Computed values

Vacancy-mediated migration of Mn in HfB2 [P6/mmm, no. 191] (on Hf's site, paired with a vacancy of Hf, rich limits set by the pure elements or spontaneous vacancies, ignoring other compounds) was studied in r2SCAN (remark: this method missed its lab check; may not be converged with the cell's size; diffusion in real samples may be far faster), where its Ea for diffusion, equilibrium cv, Hf-rich equals 10.20 eV and its Ea for diffusion, equilibrium cv, B-rich equals 6.99 eV. Within r2SCAN, vacancy-mediated migration of Pt in NbN [P-6m2, no. 187] (on N's site, paired with a vacancy of N, rich limits set by the pure elements or spontaneous vacancies, ignoring other compounds) (remark: this method missed its lab check; diffusion in real samples may be far faster) is found to have an Ea for diffusion, equilibrium cv, Nb-rich of 4.97 eV and an Ea for diffusion, equilibrium cv, N-rich of 7.63 eV. Vacancy-mediated migration of Cr in IrSi [Pnma, no. 62] (on Ir's site, paired with a vacancy of Ir, axes b < a < c, rich limits set by the pure elements or spontaneous vacancies, ignoring other compounds) was studied in r2SCAN (remark: this method missed its lab check; diffusion in real samples may be far faster), where its Ea for diffusion, equilibrium cv, Ir-rich equals 4.83 eV and its Ea for diffusion, equilibrium cv, Si-rich equals 3.37 eV. Within PBEsol on r2SCAN geometries, vacancy-mediated migration of Ni in HfC [Fm-3m, no. 225] (on Hf's site, paired with a vacancy of Hf, rich limits set by the pure elements or spontaneous vacancies, ignoring other compounds) (remark: the same calculation in r2SCAN missed its lab check; a lower path may be missing; diffusion in real samples may be far faster) is found to have an Ea for diffusion, equilibrium cv, Hf-rich of 10.53 eV and an Ea for diffusion, equilibrium cv, C-rich of 9.31 eV. Vacancy-mediated migration of Li in Ti2AlC [P63/mmc, no. 194] (on Al's site, paired with a vacancy of Al) was studied in PBEsol on r2SCAN geometries (remark: the same calculation in r2SCAN missed its lab check; a structure wasn't relaxed in its final electronic state; diffusion in real samples may be far faster), where its activation energy for diffusion including the vacancy formation energy relative to bulk aluminum equals 3.80 eV. Vacancy-mediated migration of Cd in Mo2C [Pbcn, no. 60] (on Mo's site, paired with a vacancy of Mo, axes a < c < b, rich limits set by the pure elements or spontaneous vacancies, ignoring other compounds) was studied in optB86b-vdW on r2SCAN geometries (remark: the same calculation in r2SCAN missed its lab check; diffusion in real samples may be far faster), where its Ea for diffusion, equilibrium cv, Mo-rich equals 5.24 eV and its Ea for diffusion, equilibrium cv, C-rich equals 4.96 eV. Ge migration by the vacancy mechanism in Mo3Al [Pm-3n] (starting from Ge on Mo's site and a vacancy of Mo, whose lowest pair has Ge moved to Al's site, rich limits set by the pure elements or spontaneous vacancies, ignoring other compounds) was studied in PBEsol on r2SCAN geometries (remark: the same calculation in r2SCAN missed its lab check; an upper bound; diffusion in real samples may be far faster), where its Ea for diffusion, equilibrium cv, Mo-rich equals 5.10 eV and its Ea for diffusion, equilibrium cv, Al-rich equals 4.78 eV. Vacancy-mediated migration of Pt in RhAl [Pm-3m, no. 221] (on Al's site, paired with a vacancy of Al, rich limits set by the pure elements or spontaneous vacancies, ignoring other compounds) was studied in RPBE on r2SCAN geometries (remark: the same calculation in r2SCAN missed its lab check; an upper bound; diffusion in real samples may be far faster), where its Ea for diffusion, equilibrium cv, Rh-rich equals 2.42 eV and its Ea for diffusion, equilibrium cv, Al-rich equals 4.01 eV. Vacancy-mediated migration of Os in Ti5Si3 [P63/mcm, no. 193] (on Ti's site, paired with a vacancy of Ti, rich limits set by the pure elements or spontaneous vacancies, ignoring other compounds) was studied in optB86b-vdW on r2SCAN geometries (remark: the same calculation in r2SCAN missed its lab check; diffusion in real samples may be far faster), where its Ea for diffusion, equilibrium cv, Ti-rich equals 5.77 eV and its Ea for diffusion, equilibrium cv, Si-rich equals 4.53 eV. Within PBEsol on r2SCAN geometries, vacancy-mediated migration of Y in CuAl2 [I4/mcm, no. 140] (on Al's site, paired with a vacancy of Al, rich limits set by the pure elements or spontaneous vacancies, ignoring other compounds) (remark: the same calculation in r2SCAN missed its lab check; an upper bound; diffusion in real samples may be far faster) is found to have an Ea for diffusion, equilibrium cv, Cu-rich of 1.78 eV and an Ea for diffusion, equilibrium cv, Al-rich of 2.04 eV. Within r2SCAN, Y migration by the vacancy mechanism in TaN [P-6m2] (on Ta's site, paired with a vacancy of Ta, rich limits set by the pure elements or spontaneous vacancies, ignoring other compounds) (remark: this method missed its lab check; diffusion in real samples may be far faster) is found to have an Ea for diffusion, equilibrium cv, Ta-rich of 6.61 eV and an Ea for diffusion, equilibrium cv, N-rich of 3.96 eV. Cr migration by the vacancy mechanism in Hf [P63/mmc] (on Hf's site, paired with a vacancy of Hf) was studied in r2SCAN (remark: this method missed its lab check on differences between solutes), where its activation energy of diffusion with equilibrium vacancies equals 3.34 eV and its diffusion activation energy at constant vacancy concentration equals 0.82 eV. Within r2SCAN, V migration by the vacancy mechanism in Ta2N [P-31m] (on Ta's site, paired with a vacancy of Ta, rich limits set by the pure elements or spontaneous vacancies, ignoring other compounds) (remark: this method missed its lab check; diffusion in real samples may be far faster) is found to have an Ea for diffusion, equilibrium cv, Ta-rich of 5.94 eV and an Ea for diffusion, equilibrium cv, N-rich of 4.39 eV. Within optB86b-vdW on r2SCAN geometries, vacancy-mediated migration of Cr in RuSi [Pm-3m, no. 221] (on Si's site, paired with a vacancy of Si, rich limits set by the pure elements or spontaneous vacancies, ignoring other compounds) (remark: the same calculation in r2SCAN missed its lab check; diffusion in real samples may be far faster) is found to have an Ea for diffusion, equilibrium cv, Ru-rich of 3.59 eV and an Ea for diffusion, equilibrium cv, Si-rich of 4.19 eV. Vacancy-mediated migration of Si in Ta2AlC [P63/mmc, no. 194] (on Al's site, paired with a vacancy of Al) was studied in RPBE on r2SCAN geometries (remark: the same calculation in r2SCAN missed its lab check; diffusion in real samples may be far faster), where its activation energy for diffusion including the vacancy formation energy relative to bulk aluminum equals 3.22 eV. Mn migration by the vacancy mechanism in AuAl2 [Fm-3m] (on Al's site, paired with a vacancy of Al, rich limits set by the pure elements or spontaneous vacancies, ignoring other compounds) was studied in PBEsol on r2SCAN geometries (remark: the same calculation in r2SCAN missed its lab check; diffusion in real samples may be far faster), where its Ea for diffusion, equilibrium cv, Au-rich equals 2.19 eV and its Ea for diffusion, equilibrium cv, Al-rich equals 2.86 eV. Within RPBE on r2SCAN geometries, vacancy-mediated migration of Rh in TiSi2 [Cmcm, no. 63] (on Si's site, paired with a vacancy of Si, axes a < c < b, rich limits set by the pure elements or spontaneous vacancies, ignoring other compounds) (remark: the same calculation in r2SCAN missed its lab check; diffusion in real samples may be far faster) is found to have an Ea for diffusion, equilibrium cv, Ti-rich of 1.30 eV and an Ea for diffusion, equilibrium cv, Si-rich of 1.99 eV. Vacancy-mediated migration of Ag in NiSi2 [Fm-3m, no. 225] (starting from Ag on Ni's site and a vacancy of Ni, whose lowest pair has Ag moved to Si's site, rich limits set by the pure elements or spontaneous vacancies, ignoring other compounds) was studied in optB86b-vdW on r2SCAN geometries (remark: the same calculation in r2SCAN missed its lab check; an upper bound; diffusion in real samples may be far faster), where its Ea for diffusion, equilibrium cv, Ni-rich equals 4.51 eV and its Ea for diffusion, equilibrium cv, Si-rich equals 3.52 eV. Within RPBE on r2SCAN geometries, vacancy-mediated migration of Ca in RuTi [Pm-3m, no. 221] (starting from Ca on Ru's site and a vacancy of Ru, whose lowest pair has Ca moved to Ti's site, rich limits set by the pure elements or spontaneous vacancies, ignoring other compounds) (remark: the same calculation in r2SCAN missed its lab check; a structure wasn't relaxed in its final electronic state; may not be converged with the cell's size; an upper bound; diffusion in real samples may be far faster) is found to have an Ea for diffusion, equilibrium cv, Ru-rich of 6.10 eV and an Ea for diffusion, equilibrium cv, Ti-rich of 4.62 eV. Within PBEsol on r2SCAN geometries, vacancy-mediated migration of Zn in Ti2N [P42/mnm, no. 136] (on Ti's site, paired with a vacancy of Ti, rich limits set by the pure elements or spontaneous vacancies, ignoring other compounds) (remark: the same calculation in r2SCAN missed its lab check; diffusion in real samples may be far faster) is found to have an Ea for diffusion, equilibrium cv, Ti-rich of 6.04 eV and an Ea for diffusion, equilibrium cv, N-rich of 3.83 eV. Within r2SCAN, vacancy-mediated migration of Fe in ZrB2 [P6/mmm, no. 191] (on Zr's site, paired with a vacancy of Zr, rich limits set by the pure elements or spontaneous vacancies, ignoring other compounds) (remark: this method missed its lab check; may not be converged with the cell's size; diffusion in real samples may be far faster) is found to have an Ea for diffusion, equilibrium cv, Zr-rich of 9.91 eV and an Ea for diffusion, equilibrium cv, B-rich of 6.71 eV. In migration by the vacancy mechanism in HfN [Fm-3m] (on N's site, paired with a vacancy of N, rich limits set by the pure elements or spontaneous vacancies, ignoring other compounds) was studied in r2SCAN (remark: this method missed its lab check; diffusion in real samples may be far faster), where its Ea for diffusion, equilibrium cv, Hf-rich equals 2.80 eV and its Ea for diffusion, equilibrium cv, N-rich equals 3.69 eV. Vacancy-mediated migration of In in IrO2 [P42/mnm, no. 136] (on Ir's site, paired with a vacancy of Ir, rich limits set by the pure elements or spontaneous vacancies, ignoring other compounds) was studied in PBEsol on r2SCAN geometries (remark: the same calculation in r2SCAN missed its lab check; diffusion in real samples may be far faster), where its Ea for diffusion, equilibrium cv, Ir-rich equals 7.58 eV and its Ea for diffusion, equilibrium cv, O-rich equals 4.93 eV. Vacancy-mediated migration of Be in Cu [Fm-3m, no. 225] (on Cu's site, paired with a vacancy of Cu) was studied in optB86b-vdW on r2SCAN geometries (remark: the same calculation in r2SCAN missed its lab check on differences between solutes), where its activation energy of diffusion with equilibrium vacancies equals 1.68 eV and its diffusion activation energy at constant vacancy concentration equals 0.54 eV.